First-principles data

Calculations on rhombohedral Al2Ga4InSb7 in R3m, No. 160 (-1.5% (0001) biaxial strain) with DFT (PBEsol) yield a total energy per atom referenced to zero strain of 4.872 meV atom⁻¹ and a mean biaxial stress (tension positive) of -1.740 GPa.

With DFT (r2SCAN), we obtain for monoclinic ZnMgSSe in Pm, No. 6 (+0.8% (001) biaxial strain) a total energy per atom referenced to zero strain of 0.906 meV atom⁻¹ and a mean biaxial stress (tension positive) of 0.852 GPa.

With PET-OMat-S (machine-learned potential), we obtain for shandite Sn2Co3S2 (-1% (10-10) biaxial strain) a total energy per atom referenced to zero strain of 1.947 meV atom⁻¹ and a mean biaxial stress (tension positive) of -2.022 GPa.

Calculations on monoclinic PtHf2S2Se4 in Cm, No. 8 (uniaxial strain ∥ [001]: +1%) with MACE-MPA-0+D3(BJ) (machine-learned potential) yield a total energy per atom referenced to zero strain of 0.252 meV atom⁻¹ and a uniaxial stress (tension positive) of 0.359 GPa.

With vdW-DF, we obtain for BaSr3O8 in Fmmm (-3% uniaxial strain along [001], other dimensions held) a total energy per atom referenced to zero strain of 10.32 meV atom⁻¹ and a uniaxial stress (tension positive) of -6.527 GPa.

With PET-OMat-S (machine-learned potential), we obtain for LaZnAl in P63mc (+1.12% shear strain between [11-20] and [1-100]) a total energy per atom referenced to zero strain of 0.334 meV atom⁻¹ and a shear stress τ of 0.396 GPa.

Calculations on tetragonal IrCo3Fe2Ti6 in I4mm, No. 107 (-3% (110) biaxial strain) with DFT (r2SCAN) (remark: doubtful) yield a total energy per atom referenced to zero strain of 25.05 meV atom⁻¹ and a mean biaxial stress (tension positive) of -9.856 GPa.

Calculations on TaNb3As2P2 in Cm (+2.25% biaxial strain in the (001) plane) with PET-OMat-S+D3(BJ) (machine-learned potential) yield a total energy per atom referenced to zero strain of 14.53 meV atom⁻¹ and a mean biaxial stress (tension positive) of 6.111 GPa.

With rev-vdW-DF2, we obtain for trigonal Sn4HfSe10 in P-3m1, No. 164 (uniaxially strained by -4.5% along [1-100], zero transverse strain) a total energy per atom referenced to zero strain of 18.60 meV atom⁻¹ and a uniaxial stress (tension positive) of -5.195 GPa.

With DFT (PBEsol), we obtain for Ti2MnIr2PdAl2 in P-4m2 (+2.4% biaxial strain in the (001) plane, other dimensions held) (remark: doubtful) a total energy per atom referenced to zero strain of 21.48 meV atom⁻¹.

With non-SCC DFTB+LJ (tight binding), we obtain for rhombohedral Mo3S4 in R-3, No. 148 (uniaxial strain ∥ [1-100]: -1.5%) a total energy per atom referenced to zero strain of 1.481 meV atom⁻¹ and a uniaxial stress (tension positive) of -1.465 GPa.

Calculations on B2 NiMn in Pm-3m (+1% biaxial strain in the (001) plane) with MEAM (force field) yield a total energy per atom referenced to zero strain of -1.514 meV atom⁻¹ and a mean biaxial stress (tension positive) of -1.588 GPa.

With PET-OMAD-S+D3(BJ) (machine-learned potential), we obtain for monoclinic BiAs7S12 in Pm, No. 6 (+1.6% (010) biaxial strain) a total energy per atom referenced to zero strain of 1.849 meV atom⁻¹ and a mean biaxial stress (tension positive) of 0.895 GPa.

With PET-OMat-S (machine-learned potential), we obtain for tetragonal CuRuCaSi2 in I-4m2, No. 119 (-0.5% (001) biaxial strain) a total energy per atom referenced to zero strain of 0.402 meV atom⁻¹ and a mean biaxial stress (tension positive) of -0.777 GPa.

Calculations on orthorhombic Ga3Pt5 in Pbam, No. 55 (uniaxially strained by -3% along [001], zero transverse strain) with PET-MAD-S 1.6 (machine-learned potential) yield a total energy per atom referenced to zero strain of 10.85 meV atom⁻¹ and a uniaxial stress (tension positive) of -8.050 GPa.

With DFT (PBEsol), we obtain for rhombohedral Cd3Hg2Te5 in R3m, No. 160 (+1% (11-20) biaxial strain) a total energy per atom referenced to zero strain of 1.250 meV atom⁻¹ and a mean biaxial stress (tension positive) of 0.653 GPa.

Calculations on monoclinic Tl5Br4I in C2/m, No. 12 (+3% (001) biaxial strain) with PET-OMAD-S (machine-learned potential) yield a total energy per atom referenced to zero strain of 3.932 meV atom⁻¹ and a mean biaxial stress (tension positive) of 0.611 GPa.

With rev-vdW-DF2, we obtain for trigonal Mo2STe3 in P3m1, No. 156 (+3% biaxial strain in (0001), no Poisson relaxation) a total energy per atom referenced to zero strain of 21.30 meV atom⁻¹ and a mean biaxial stress (tension positive) of 4.633 GPa.

Calculations on orthorhombic Sn5Ba3 in Cmcm, No. 63 (+2% (001) biaxial strain) with DFT (PBEsol) yield a total energy per atom referenced to zero strain of 5.498 meV atom⁻¹ and a mean biaxial stress (tension positive) of 1.358 GPa.

Calculations on rhombohedral Si7Ge2Sn5 in R3m, No. 160 (-2.4% (10-10) biaxial strain) with DFT (r2SCAN) yield a total energy per atom referenced to zero strain of 14.09 meV atom⁻¹ and a mean biaxial stress (tension positive) of -3.719 GPa.

With PET-OMat-S (machine-learned potential), we obtain for Bi2CN2O2 in P-3m1 (+1.2% biaxial strain in the (10-10) plane) a total energy per atom referenced to zero strain of 1.803 meV atom⁻¹ and a mean biaxial stress (tension positive) of 1.486 GPa.

With LDA+U, we obtain for cubic TiS2 in Fd-3m (+2% biaxial strain in the (110) plane) a total energy per atom referenced to zero strain of 5.085 meV atom⁻¹ and a mean biaxial stress (tension positive) of 2.200 GPa.

Calculations on orthorhombic Zn2Mg2CaSrGe4 in C222, No. 21 (uniaxial strain ∥ [001]: -2%) with DFT (r2SCAN) yield a total energy per atom referenced to zero strain of 2.191 meV atom⁻¹ and a uniaxial stress (tension positive) of -1.569 GPa.

Calculations on rhombohedral Hg3CdS4 in R3m, No. 160 (uniaxial strain ∥ [11-20]: +1.2%) with Stillinger-Weber (force field) yield a total energy per atom referenced to zero strain of 0.862 meV atom⁻¹ and a uniaxial stress (tension positive) of 0.915 GPa.

With DFT (r2SCAN), we obtain for CsPbBr3 in P4/mbm (-3% uniaxial strain along [100]) a total energy per atom referenced to zero strain of 1.759 meV atom⁻¹ and a uniaxial stress (tension positive) of -0.442 GPa.

Calculations on Zr3TiSe8 in Cmmm (+3% uniaxial strain along [010]) with SOGGA yield a total energy per atom referenced to zero strain of 9.107 meV atom⁻¹ and a uniaxial stress (tension positive) of 3.893 GPa.

With PET-MAD-S 1.6 (machine-learned potential), we obtain for Pb7SnSe8 in Fm-3m (-0.5% biaxial strain in the (001) plane) a total energy per atom referenced to zero strain of 0.535 meV atom⁻¹ and a mean biaxial stress (tension positive) of -0.614 GPa.

Calculations on trigonal Ca2TeF2 in P-3m1, No. 164 (-0.5% (11-20) biaxial strain) with MACE-MPA-0 (machine-learned potential) yield a total energy per atom referenced to zero strain of 0.300 meV atom⁻¹ and a mean biaxial stress (tension positive) of -0.455 GPa.

With DFT (r2SCAN), we obtain for D019 Co3W (+1.2% (0001) biaxial strain) (remark: doubtful) a total energy per atom referenced to zero strain of 6.273 meV atom⁻¹ and a mean biaxial stress (tension positive) of 7.071 GPa.

Calculations on NiAs-type AlAs in P63/mmc (-2% biaxial strain in the (0001) plane) with GFN1-xTB (tight binding) (remark: doubtful: it relaxed to a cell whose proportions differ from the given one's by over 8%) yield a total energy per atom referenced to zero strain of 6.885 meV atom⁻¹ and a mean biaxial stress (tension positive) of -3.073 GPa.

Calculations on tetragonal Sn3SeTe2 in I4/mmm, No. 139 (uniaxial strain ∥ [001]: +1%) with WC yield a total energy per atom referenced to zero strain of 1.297 meV atom⁻¹ and a uniaxial stress (tension positive) of 1.351 GPa.

Calculations on tetragonal Sn4CdSe5 in I4/m, No. 87 (+0.75% (001) biaxial strain) with PET-OMAD-S (machine-learned potential) yield a total energy per atom referenced to zero strain of 1.226 meV atom⁻¹ and a mean biaxial stress (tension positive) of 1.018 GPa.